Computed values

O dangling bond with one Ge backbond close to the interface of GeO₂ on Ge(111), a-GeO₂, 5.3 Å from interface 2, EF at Ge VBM, chemical potential from the H₂ molecule / DFT (r2SCAN) (remark: one site in one model; not checked against measurements) / defect formation energy with the hydrogen-passivated site as the starting structure, charge -1 2.12 eV